Computed values

formula & space group & functional & V/N [Å³/atom] \\
\hline
TiNb4Ge3 & I4/mcm & r2SCAN & 16 \\
Tl$_{3}$PO$_{4}$ (thallium(I) orthophosphate) & P6$_{3}$ & r2SCAN & 20 \\
ThFe2GeSi & I4mm & r2SCAN & 17 \\
RbAlMo2O8 & P-3m1 & PBE0 & 17 \\
ReAlSi & P4/nmm & r2SCAN & 14 \\
Si7P6S2 & P2/m & r2SCAN & 25 \\
SnS$_{2}$ (tin(IV) sulfide) & Fd$\bar{3}$m & HSE06+D3 & 22 \\
MgAl$_{2}$Ge$_{2}$Se$_{6}$ & I$\bar{4}$2m & r2SCAN+rVV10 & 28 \\